At the harmonic transition-state theory on rev-vdW-DF2 level, the reaction AlH(CH3)2* → AlH(CH3)* + CH3* on Al-terminated RuAl(100) precovered with 2.5 (EtCp) per nm² (1.61 nm² cell) (remark: this method missed its lab check on clean surfaces' barriers; the layer rearranges into a higher form than its reference, and a lower one may exist; the barrier may be too high, as the path starts above the reactants' lowest state; the search may have missed a lower arrangement of the layer; the barrier may be too low, as DFT didn't follow the whole path) shows a log10(kf/s⁻¹) at 200 °C of -3.3, a log10(kf/s⁻¹) at 300 °C of -0.5, a log10(kf/s⁻¹) at 400 °C of 1.6 and a log10(k_rev/s⁻¹) at 300 °C, per site at unit coverages of 1.8.
According to harmonic transition-state theory on r2SCAN+rVV10//rev-vdW-DF2, the reaction BHF2* → BHF* + F* on Rh(100) (remark: the same calculation in rev-vdW-DF2 missed its lab check on barriers; the path may rise further; only an estimate, as no saddle converged; further bonds break past the saddle) has a log10(kf/s⁻¹) at 200 °C of 10.2, a log10(kf/s⁻¹) at 300 °C of 10.6, a log10(kf/s⁻¹) at 400 °C of 10.8 and a log10 of the reactive sticking coefficient at 300 °C of -2.8.
According to harmonic transition-state theory on RPBE//rev-vdW-DF2, the conversion of HCl* + O* to OH* + Cl* over PtSi(011) with Si termination (b the shortest axis, c the longest) (remark: the surface itself rearranges) has a log10 k_fwd (s⁻¹ per site, unit coverages) at 200 °C of 8.4, a log10 k_fwd (s⁻¹ per site, unit coverages) at 300 °C of 9.0, a log10 k_fwd (s⁻¹ per site, unit coverages) at 400 °C of 9.4 and a log10(k_rev/s⁻¹) at 300 °C, per site at unit coverages of -10.8.
At the harmonic transition-state theory on RPBE//rev-vdW-DF2 level, the reaction Ir(EtCp)(cod)* → Ir(EtCp)* + cod* on Ir(111) precovered with 3.7 NH per nm² (1.61 nm² cell, cod: 1,5-cyclooctadiene) (remark: the layer has a lower arrangement that the search missed; the search may have missed a lower arrangement of the layer; only an estimate, as no saddle converged; may be too fast, as any rise to the separated fragments isn't counted; DFT didn't follow the whole path; the reactant is unbound in this method, so this means little) shows a log10(kf/s⁻¹) at 200 °C of -19.3, a log10(kf/s⁻¹) at 300 °C of -13.6 and a log10(kf/s⁻¹) at 400 °C of -9.6.